{"compound": "Ba2IrO4", "space_group": "I4/mmm", "system": "+1% isotropic strain within the (001) plane", "method": "DFT (r2SCAN)", "N(E) within ~0.2 eV of EF [states/eV per atom]": 0.527, "ΔE vs. the undeformed cell [meV per atom]": 2.930, "avg. in-plane stress (+ = tension) [GPa]": 2.886}